Calculated properties

Bi2CuMnO6 (space group C2, monoclinic) by r²SCAN+U => elastic constant (C11) 188 GPa, elastic constant (C12) 68.9 GPa, elastic constant (C13) 85.6 GPa, elastic constant (C22) 209 GPa, elastic constant (C23) 90.6 GPa, elastic constant (C33) 242 GPa
LiCaPt2Si2 (space group P-3m1) by DFT (r2SCAN) => nearest neighbours (Pt–Si) 2.41 Å, nearest neighbours (Li–Si) 2.72 Å, nearest neighbours (Ca–Pt) 3.24 Å